DFT results

## Hf<sub>2</sub>NbTi<sub>2</sub>C<sub>5</sub> [R3m]
PET-OMAD-S (machine-learned potential) results
polycrystalline shear modulus in the Voigt-Reuss-Hill approximation: 167.6 GPa
VRH-averaged elastic modulus E: 410.9 GPa
elastic modulus C<sub>11</sub>: 466.1 GPa
elastic modulus C<sub>12</sub>: 135.3 GPa
elastic modulus C<sub>13</sub>: 150.7 GPa
elastic modulus C<sub>33</sub>: 440.5 GPa

## HfTiN [Pmn21]
PET-OMAD-S (machine-learned potential) results
polycrystalline shear modulus in the Voigt-Reuss-Hill approximation: 110.0 GPa
VRH-averaged elastic modulus E: 273.7 GPa

## Li2MnCoAs2 [P-4m2]
PET-OMat-S (machine-learned potential) results
polycrystalline shear modulus in the Voigt-Reuss-Hill approximation: 34.19 GPa
VRH-averaged elastic modulus E: 86.40 GPa
elastic modulus C<sub>11</sub>: 120.7 GPa
elastic modulus C<sub>12</sub>: 44.04 GPa
elastic modulus C<sub>13</sub>: 32.29 GPa
elastic modulus C<sub>33</sub>: 95.32 GPa

## Pb<sub>2</sub>SnS<sub>2</sub>Te [P3m1]
PET-MAD-S 1.6 (machine-learned potential) results
polycrystalline shear modulus in the Voigt-Reuss-Hill approximation: 23.80 GPa
VRH-averaged elastic modulus E: 61.49 GPa
elastic modulus C<sub>11</sub>: 77.85 GPa
elastic modulus C<sub>12</sub>: 30.93 GPa
elastic modulus C<sub>13</sub>: 38.99 GPa
elastic modulus C<sub>33</sub>: 68.97 GPa

## GeSi4C [Cm]
PET-MAD-S 1.6 (machine-learned potential) results
polycrystalline shear modulus in the Voigt-Reuss-Hill approximation: 72.08 GPa
VRH-averaged elastic modulus E: 177.2 GPa

## Pt<sub>12</sub>PdAu<sub>2</sub> [C2/m]
SevenNet-l3i5 (machine-learned potential) results
polycrystalline shear modulus in the Voigt-Reuss-Hill approximation: 51.51 GPa
VRH-averaged elastic modulus E: 143.7 GPa
highest phonon frequency at q = 0 for the cell used in the calculation: 168.1 1/cm
energy of mixing ΔE<sub>mix</sub> (reference states: Pt<sub>4</sub>Pd and Pt<sub>4</sub>Au, both in space group R-3m): -8.439 meV/atom

## BiSb3Se2Te4 [Pm]
PET-OMAD-S+D3(BJ) (machine-learned potential) results
polycrystalline shear modulus in the Voigt-Reuss-Hill approximation: 20.61 GPa
VRH-averaged elastic modulus E: 53.93 GPa

## In<sub>7</sub>P<sub>5</sub>As<sub>2</sub> [R3m]
PET-OMat-S (machine-learned potential) results
polycrystalline shear modulus in the Voigt-Reuss-Hill approximation: 29.34 GPa
VRH-averaged elastic modulus E: 74.69 GPa
elastic modulus C<sub>11</sub>: 100.2 GPa
elastic modulus C<sub>12</sub>: 35.37 GPa
elastic modulus C<sub>13</sub>: 28.67 GPa
elastic modulus C<sub>33</sub>: 107.7 GPa